Calculated properties

* bare RuAl(110), F atom (in F4W; bonded to W; one of 2 alike) of reacted WF6 (split into F4W (on Al and Ru) and 2 × F (on Al and Ru)), coverage 1.00 per nm²: RPBE ΔSCF on r²SCAN+rVV10 geometries (remark: not checked against measurements; other products may be lower) BE(F 1s) + Φ(adsorbate-free surface) − BE(F 1s, F bonded to W in WF6 gas) -3.87 eV
* gallium monoarsenide (GaAs) in No. 216, C substituting for Ga at an undissociated screw dislocation, Burgers vector 1/2⟨110⟩, line along ⟨110⟩, core structure: glide set, reconstructed with a double period, one defect per 16.0 Å of line: r2SCAN dNN(C) at the dislocation core, q = +1 1.88 Å, Löwdin Q(C), core site, charge state +1 -0.62 e, distance r from the core center, most stable site, charge state +1 1.4 Å, excess Voronoi volume, in the undecorated dislocation core, of the lowest-energy site for defect charge +1 5.5 %
* IrCl(CO)⁻ + CO channel of dissociative attachment to IrCl(CO)2 in the gas phase: ωB97M-V//ωB97X-D3(BJ) (remark: not checked against measurements) thermochemical reaction threshold ΔE(0 K) -0.90 eV
* clean Ru(0001) surface, reaction Ta(NMe2)5 → Ta(NMe2)4* + NMe2* (Ta(NMe2)5 = pentakis(dimethylamido)tantalum) at a full inhibitor layer of aniline (bound by aniline → C6H6N* + ½ H2; 1.9 per nm²), 1.57 nm² surface unit cell, gas-phase pressure of 10 Pa: transition-state theory on optB88-vdW//r²SCAN+rVV10 (remark: not checked against measurements; a product has no bond to the surface, and might desorb; the product can fall back, so it assumes a further step that takes 1 s; with estimated vibrations) log10 of the net rate per site in s⁻¹ at 150 °C, ignoring competing reactions -16.2, log10 of the net rate per site in s⁻¹ at 250 °C, ignoring competing reactions -14.4, log10 of the net rate per site in s⁻¹ at 350 °C, ignoring competing reactions -14.0
* β-Si3N4 in P63/m, Bi on Si's site, net spin 1 μB at charge -2 and 0 μB at charge -3: r2SCAN (remark: it has rearranged away from the named sites; one vibration describes it poorly; such barriers missed their lab check, and real ones can be far lower) electron capture barrier Eb (classical, CCD, initial charge state q = -2) 0.11 eV, Marcus activation energy for electron capture by the defect in charge state -2 0.11 eV
* amorphous In-Ga-Zn-O (In:Ga:Zn = 3:1:1), Zn atom (bonded to 4 O at 1.97 to 2.11 Å), undefected host, quenched structure no. 3: r²SCAN with semicore states (remark: such values missed their lab check; a learned potential made the glass) ⁶⁷Zn C_Q 37.2 MHz
* alpha-quartz SiO2 in P3221, Pd on Si's site: G₀W₀@r²SCAN + r²SCAN relaxation energies (remark: less sure for a partly filled d or f shell; an unsure finite-size correction; the host's gap may be too narrow; not converged with the cell's size; not checked against measurements) (-4/-3) level relative to the valence band maximum 8.80 eV
* Ba5Sn3 in No. 140, crystal structure from r2SCAN: r²SCAN + Boltzmann transport with a constant relaxation time (remark: this method missed its lab check on Hall coefficients for a constant mean free path; its Fermi surface is small, so slight doping could change this greatly; so anisotropic that a polycrystal's value can lie far from the mean) normal Hall coefficient at 295 K (low field along a, negative for n-type conduction) -110 ×10⁻¹⁰ m³/C, low-field ordinary RH (295 K, H ∥ c) 199 ×10⁻¹⁰ m³/C, orientation-averaged normal Hall coefficient at 295 K (low field, negative for n-type conduction) -6.90 ×10⁻¹⁰ m³/C
* Si-site-doped SiGe (F-43m) with 8.7×10²⁰ P atoms per cm³ (3.7% of that sublattice), atomically ordered alloy, neutral dopants on a regular lattice, r2SCAN cell of the dopant-free crystal, SOC off: HSE06 on r²SCAN geometries (remark: this method missed its lab check) calculated bandgap shift upon doping, measured between the host-like band edges -0.015 eV
* IGZO (ZnInGaO4) in No. 160, Er on the Zn site (Er(Zn)), ordered cell, defect charge +1, defect density 1e20 cm⁻³, scattering by free carriers not included: r²SCAN + T-matrix and Boltzmann transport (remark: this method missed its lab check on dopants that give free carriers; the defect's scattering is probably a little low; the real, disordered material conducts heat much less well) lattice thermal conductivity perpendicular to the c axis at room temperature 19.6 W/mK, c-axis lattice thermal conductivity κL at room temperature 15.3 W/mK
* decomposition of adsorbed Mo(H2O)(NH2) to adsorbed Mo(NH2) and H2O over the Mo/N-terminated (001) surface of β-Mo2N: optB88-vdW//rev-vdW-DF2 (remark: the same calculation in rev-vdW-DF2 missed its lab check; the saddle is mainly another motion than the bond's breaking) Ea from the adsorbed reactant 0.74 eV
* substitutional F on the O site in amorphous Ga-Zn-O (Ga:Zn = 2:1), charge -1, as a fluoride ion, with two electrons trapped near it, with F bonded to Ga at 1.95 Å, Ga at 1.95 Å: r2SCAN (remark: a learned potential made the glass) harmonic wavenumber of the highest localised defect vibration (host immobilised) 408 cm-1, QTAIM charge of that F atom -0.80 e